Simulation summary

Compound	Case	Functional	Remark	Calculated mean energy of the majority-spin Mo d level in the gap (above the valence band edge) [eV]	Calculated bottom of the majority-spin Mo d level in the gap (above the valence band edge) [eV]	Calculated top of the majority-spin Mo d level in the gap (above the valence band edge) [eV]	Filling of the majority-spin Mo d level in the gap [%]	Share on Mo of the majority-spin Mo d level in the gap [%]
heavily molybdenum-doped In2O3 (Ia-3) with 6.25% indium-site substitution (1.9×10²¹ cm⁻³)	r2SCAN cell dimensions of the dopant-free crystal, periodic neutral dopants on 6-coordinate sites with O ligands, local point group -3, spin-orbit effects excluded	TASK on r²SCAN geometries	not checked against measurements; another form is close in energy, and other methods may prefer it	2.66	2.48	2.76	100	79